Calculated properties

HISS+SOC run on Au3Bi2CsK2 (R-3m, rhombohedral), cell parameters taken from CsRb2Au3Bi2 finished: calculated direct band gap = 1.587 eV
r²SCAN run on ordered Ba0.75Ca0.25S (Cmmm, orthorhombic) finished: density ρ = 3.929 g cm⁻³, mean nearest-neighbour (NN) spacing = 3.072 Å, a-axis length = 8.860 Å, b = 12.51 Å, unit-cell parameter c = 4.426 Å, average of the 6 shortest interatomic distances from the S site = 3.132 Å